Computed values

rhombohedral calcium zirconium lead oxide Ca2ZrPbO6 (space group R3, rhombohedral), Se_O (site 1 of 2), sublattice concentration 1/24
functional: r2SCAN+rVV10
substitution energy: 4.61 eV

tetragonal calcium zinc aluminum silicide CaZn2AlSi (space group I-4m2, tetragonal)
functional: PET-OMAD-S (machine-learned potential)
shear modulus (Hill average): 37.45 GPa
Young's modulus (Hill average): 94.95 GPa
elastic constant C11: 101.0 GPa
elastic constant C12: 50.54 GPa
elastic constant C13: 44.62 GPa
elastic constant C33: 134.1 GPa

TiWSi (space group Pnma)
functional: r2SCAN
density of states within about 0.4 eV of the Fermi level: 0.438 states/eV per atom

InGeS3, Te substituting for S in a sheet, 4.17% Te
functional: PBEsol
remark: doubtful
ionization potential: 6.24 eV

TaPt2 intermetallic, (001)-cut slab, thickness ≈ 10 Å, Ag substituted for the outermost Pt
functional: optB86b-vdW
density of states within about 0.2 eV of the Fermi level: 0.743 states/eV per atom

trigonal hafnium zirconium gold antimonide Hf3Zr3AuSb2 (space group P31m, trigonal)
functional: PBEsol
density of states within about 0.4 eV of the Fermi level: 0.627 states/eV per atom

MnNi2Al3 (space group P4/mmm), Hg substituting for Al (13-fold site), 1 in 12
functional: r2SCAN
density of states within about 0.4 eV of the Fermi level: 0.461 states/eV per atom
spin polarisation near the Fermi level: -6.21 %
net spin moment of the cell: 12.67 μB
largest spin moment on one atom: 3.371 μB

hexagonal ZrCuAl intermetallic (space group P-62m, hexagonal), (10-10) slab, film 11.3 angstroms in thickness
functional: r2SCAN+D3(BJ)-ATM
density of states within about 0.2 eV of the Fermi level: 0.746 states/eV per atom

tetragonal In4PAs2Sb (space group P-42m, tetragonal), As_P^0, relative to the pure elements, supercell of 32 atoms
functional: r2SCAN
formation energy: -0.11 eV

Y3Pt2AgIn3 (space group P-62m), (10-10) surface, 13.3 Å film
functional: r2SCAN
surface energy: 1.41 J/m²

Hf2TaSe6, sheet
functional: r2SCAN+SOC
work function: 5.00 eV

rhombohedral B6Sb (space group R-3m, rhombohedral)
functional: WC
calculated band gap: 2.03 eV

monoclinic Mo4S5SeTe2 (space group Pm, monoclinic)
functional: HISS
calculated widest gap near the Fermi level: 1.097 eV
calculated gap between filled and empty levels: 1.097 eV

rhombohedral strontium palladium fluoride SrPdF6 (space group R-3m, rhombohedral)
functional: optB88-vdW
remark: doubtful
hole mass (harmonic mean over directions): 4.795 m_e

monoclinic AuGaGeSe4 (space group C2, monoclinic)
functional: PBEsol
calculated band gap: 0.54 eV

monoclinic TiMo2S3Se3 (space group Cm, monoclinic), P_S (next to 1 Mo and 2 Ti), sublattice concentration 1/9
functional: LDA
remark: doubtful: it includes the strain energy of another functional's geometry
substitution energy: 2.08 eV

triclinic molybdenum tungsten iron sulfide Mo5WFe2S8 (space group P1, triclinic)
functional: MACE-MPA-0 (machine-learned potential)
formation energy: -0.49 eV per atom

hexagonal hafnium copper gallium carbide Hf4CuGaC2 (space group P-6m2, hexagonal), Zn_Cu, sublattice concentration 1/4
functional: r2SCAN
lattice constant a: 3.264 Å
lattice constant c: 13.80 Å
mean distance from the doped site to its 6 nearest neighbours: 2.861 Å
change in volume per atom: 0.893 %

HgZnSeTe (space group P3m1), neutral Hg-on-Zn antisite (next to 4 Te), 32-atom cell, from the pure elements
functional: AM05
remark: doubtful: it includes the strain energy of another functional's geometry
formation energy: 0.55 eV

orthorhombic zinc tin oxide Zn3Sn2O7 (space group Cmc21, orthorhombic), Mg_Zn (site 2 of 2), sublattice concentration 1/12
functional: PET-MAD-S 1.6+D3(BJ) (machine-learned potential)
substitution energy: -2.84 eV

orthorhombic Cu2GeSe3 (space group Imm2, orthorhombic), Bi_Se (next to 3 Cu and 1 Ge), sublattice concentration 1/15
functional: PET-OMat-S (machine-learned potential)
substitution energy: 1.53 eV

tetragonal Ti2Mo2Ru intermetallic (space group I4/mmm, tetragonal), Sc_Ti, sublattice concentration 1/10
functional: PBEsol
density of states within about 0.4 eV of the Fermi level: 0.585 states/eV per atom

Fe2PtNi (space group I4/mmm), (100) surface, 5.5 Å film
functional: PBEsol
density of states within about 0.2 eV of the Fermi level: 0.983 states/eV per atom
spin polarisation near the Fermi level: -59.70 %
largest spin moment on one atom: 3.073 μB

rhombohedral Sr2Rh3Sn intermetallic (space group R-3m, rhombohedral), Bi_Sn, sublattice concentration 1/4
functional: LDA
density of states within about 0.4 eV of the Fermi level: 0.630 states/eV per atom